compound, symmetry, case, functional, remark, result
ZnInGaO4 (IGZO), "R3m, #160", "O-site N, Wyckoff site 3a, x = 0, y = 0, z = 0.1", HSE06, -, photoluminescence linewidth at 300 K for recombination of a valence-band hole with the defect in charge state -1 0.60 eV
Co2Al5, "P63/mmc, #194", dilute-limit Te incorporation, r²SCAN, it replaces Al; with a chemical potential of -0.24 eV for the replaced atom, dissolution energy from the elemental solute 2.23 eV
YSc5N6, "C2/m, #12", Sc self-interstitial, r2SCAN with HSE06 band edges, further charges may be stable, transition level ε(3+/2+) measured from the VBM 0.95 eV; transition level ε(3+/2+) measured down from the CBM 0.01 eV; transition level ε(2+/+) measured from the VBM 0.95 eV; transition level ε(2+/+) measured down from the CBM 0.00 eV; transition level ε(+/0) measured from the VBM 0.95 eV; transition level ε(+/0) measured down from the CBM 0.00 eV
ZnTe0.378Se0.622, "F-43m, #216", substitutionally disordered alloy, r2SCAN+rVV10, -, alloy mixing energy E_mix 18.6 meV/atom; interaction parameter Ω 0.158 eV per shared site; theoretical density 5.52 g/cm^3; excess volume relative to Vegard's law -0.1 %
Sr3B6O11F2, "P21, #4", "B-site Si, 2a site (0.1, 0.86, 0.94), most favorable growth conditions for the defect", r2SCAN with HSE06 band edges, -, formation energy with the Fermi level at midgap 0.39 eV
Cu2HgSiTe2Se2, C2, P on Si's site, HSE06, -, transition level ε(+/0) measured from the VBM 0.84 eV; transition level ε(+/0) measured down from the CBM 0.00 eV
NaCl·H2O, "Pmma, #51", -, r2SCAN+rVV10, -, E_hull 14 meV/atom; cohesive energy per atom 3.48 eV per atom; theoretical density 1.85 g/cm^3
AgCuGa2Se4, "I-4, #82", H interstitial, HSE06, further charges may be stable, transition level ε(+/-) measured from the VBM 1.21 eV; transition level ε(+/-) measured down from the CBM 0.10 eV
ordered Cs0.4Rb0.6Br, "C2/m, #12", "Br-site O, Wyckoff position 4i (0.21, 0, 0.3)", r2SCAN+rVV10 with HSE06 band edges, -, photoluminescence linewidth at 300 K for recombination of a valence-band hole with the defect in charge state -1 0.55 eV
Sr3GaN3, P63/m, interstitial H, DD-RSH-CAM, -, transition level ε(+/0) measured from the VBM 1.72 eV; transition level ε(+/0) measured down from the CBM 0.02 eV
rucklidgeite (PbBi2Te4), "R-3m, #166", "(0001) facet, terminated by Te over Bi", r2SCAN+rVV10, -, cleavage energy Ecl 19.3 meV Å⁻²; directionally averaged tensile surface stress 0.1 N/m
NbVCr, Imma, "(110) surface, ending in half a plane of VCr over Nb", r²SCAN, -, perpendicular relaxation of the outermost vanadium atoms away from the slab's central plane -0.06 Å; perpendicular relaxation of the outermost chromium atoms away from the slab's central plane -0.04 Å
BeO, P42/mnm, interstitial O, r2SCAN with HSE06 band edges, -, transition level ε(+/0) measured from the VBM 1.09 eV; transition level ε(+/0) measured down from the CBM 8.05 eV; transition level ε(0/-) measured from the VBM 4.61 eV; transition level ε(0/-) measured down from the CBM 4.53 eV; transition level ε(-/2-) measured from the VBM 4.64 eV; transition level ε(-/2-) measured down from the CBM 4.50 eV
zinc blende boron monoarsenide, -, "Cu interstitial migration, q=+1", RPA+ on r2SCAN's orbitals, this method missed its lab check, barrier to long-range migration in 3D 1.12 eV
Ag2HgSnTe3S, "Cm, #8", "Sn-site Sb, in the growth limit that most favours this defect", r2SCAN+rVV10 with HSE06 band edges, -, formation energy with the Fermi level at midgap 0.66 eV
(0 1 0)-oriented TiCu3 surface, "Pmmn, #59", terminated by a half layer of Cu over TiCu, r²SCAN, -, perpendicular relaxation of the outermost copper atoms away from the slab's central plane -0.18 Å